iron boride Fe3B4 (#71), sulfur atom occupying a boron lattice site (9-fold site), substituted fraction x = 1/20
functional: DFT-r2SCAN
energy of substitution: 3.14 eV

Cd2STe3Zn2 (#6), indium atom occupying a zinc lattice site (next to 4 Te), substituted fraction x = 1/8
functional: DFT (LDA)
remark: doubtful: it includes the strain energy of another functional's geometry
energy of substitution: 0.94 eV

GaAlPAs (Pmm2), Hg substituting for Al, 1 in 8
functional: DFT (LDA)
remark: doubtful: it includes the strain energy of another functional's geometry
energy of substitution: 1.95 eV

C54 TiSi2 (Fddd), Sb substituting for Ti, 1 in 12
functional: DFT-r2SCAN
energy of substitution: 5.64 eV

MgHfBi (I4/mmm), Ti substituting for Hf, 1 in 10
functional: DFT-HSE06
energy of substitution: 0.01 eV

Ta2RuSi2 (C2/m), Cu substituting for Ru, 1 in 6
functional: r²SCAN+D3(BJ)-ATM
energy of substitution: 2.44 eV

B2 IrAl (Pm-3m), Au substituting for Ir, 1 in 16
functional: SCAN
remark: doubtful: it includes the strain energy of another functional's geometry
energy of substitution: 2.49 eV

Mg4YCu (Cmmm), Pb substituting for Mg (site 2 of 6), 1 in 32
functional: DFT-HSE06
energy of substitution: -0.77 eV

AsGa4In2Sb5 (#156), tin atom occupying an antimony lattice site (site 3 of 5), substituted fraction x = 1/15
functional: r²SCAN+D3(BJ)-ATM
remark: doubtful
energy of substitution: 0.75 eV

CdZn3Se2Te2 (P3m1), Hg substituting for Cd, 1 in 4
functional: mBEEF
remark: doubtful: it includes the strain energy of another functional's geometry
energy of substitution: 0.70 eV

intermetallic Ti3Nb2Ru5 (#2), zirconium atom occupying a niobium lattice site, substituted fraction x = 1/6
functional: PET-OMAD-S (machine-learned potential)
energy of substitution: -0.77 eV

L21 AlCo2Ta, mercury atom occupying an aluminum lattice site, substituted fraction x = 1/8
functional: rMS-RPBEl
remark: doubtful: it includes the strain energy of another functional's geometry
energy of substitution: 2.32 eV

C2Ca2CoN2 (#15), manganese atom occupying a cobalt lattice site, substituted fraction x = 1/4
functional: DFT-PBEsol
remark: doubtful: it relaxed to a cell whose proportions differ from the given one's by over 8%
energy of substitution: -0.57 eV

Nb3Si2 (P4/mbm), Sn substituting for Nb (4-fold site), 1 in 18
functional: DFT-r2SCAN
energy of substitution: 2.15 eV

Sr4N2BrI (R-3m), P substituting for N, 1 in 8
functional: DFT-PBEsol
energy of substitution: -0.26 eV

CuHg2InS4 (Pmn21), Pb substituting for Cu, 1 in 4
functional: DFT-PBEsol
energy of substitution: 1.05 eV

intermetallic PdTl2 (#140), lithium atom occupying a palladium lattice site, substituted fraction x = 1/8
functional: r²SCAN+SOC
energy of substitution: -0.13 eV

intermetallic PdAu2Cu4Sn5 (#156), lithium atom occupying a copper lattice site (site 1 of 4), substituted fraction x = 1/12
functional: DFT-HSE06
remark: doubtful
energy of substitution: -0.32 eV

rock-salt cadmium(II) selenide, niobium atom occupying a cadmium lattice site, substituted fraction x = 1/16
functional: vdW-DF-cx
remark: doubtful: it includes the strain energy of another functional's geometry
energy of substitution: 0.52 eV

indium gallium zinc oxide (#160), iron atom occupying a zinc lattice site, substituted fraction x = 1/4
functional: r²SCAN+rVV10
remark: doubtful: the run may have ended in a false, metastable or unconverged electronic or spin state
energy of substitution: 1.03 eV

strontium magnesium zinc fluoride SrMgZn2F8 (#65), aluminum atom occupying a zinc lattice site, substituted fraction x = 1/8
functional: DFT (LDA)
remark: doubtful: it includes the strain energy of another functional's geometry
energy of substitution: -2.39 eV

titanium vanadium silicide Ti7VSi8 (#47), manganese atom occupying a titanium lattice site (site 5 of 5), substituted fraction x = 1/14
functional: DFT-HSE06
energy of substitution: 1.00 eV

niobium molybdenum aluminum carbide NbMo3Al2C2 (#156), tin atom occupying an aluminum lattice site (next to 6 Al, 3 Mo and 3 Nb), substituted fraction x = 1/8
functional: DFT-PBEsol
energy of substitution: 0.66 eV

D022 tantalum trialuminide, antimony atom occupying an aluminum lattice site (site 1 of 2), substituted fraction x = 1/27
functional: DFT-HSE06
energy of substitution: 2.43 eV

Rb2LaBiSe4 (P2/m), Zn substituting for Bi, 1 in 4
functional: DFT (LDA)
remark: doubtful: it includes the strain energy of another functional's geometry
energy of substitution: 1.68 eV

C4Si3Ta (#156), boron atom occupying a carbon lattice site (site 3 of 4), substituted fraction x = 1/16
functional: DFT-PBEsol
energy of substitution: 0.84 eV

diarsenic triselenide (#12), rhenium atom occupying an arsenic lattice site (6-fold site), substituted fraction x = 1/12
functional: r²SCAN+rVV10
energy of substitution: 0.62 eV

cadmium indium selenide (#42), lead atom occupying an indium lattice site (site 2 of 2), substituted fraction x = 1/8
functional: r²SCAN+rVV10
energy of substitution: 1.47 eV

zirconium tin carbide Zr5Sn3C (#193), indium atom occupying a tin lattice site, substituted fraction x = 1/12
functional: DFT-HSE06
energy of substitution: 0.72 eV

tantalum palladium sulfide Ta2PdS6 (#12), tungsten atom occupying a tantalum lattice site, substituted fraction x = 1/6
functional: PET-OMAD-S (machine-learned potential)
remark: doubtful: it includes the strain energy of another functional's geometry
energy of substitution: 1.40 eV

Fe4Al3B2 (P4/mmm), Sn substituting for Al (next to 2 Al, 4 B and 8 Fe), 1 in 12
functional: DFT (LDA)
remark: doubtful: it includes the strain energy of another functional's geometry
energy of substitution: 3.14 eV

Mg6In2N (P4/mmm), Al substituting for In, 1 in 8
functional: OFR2
remark: doubtful: it includes the strain energy of another functional's geometry
energy of substitution: 0.44 eV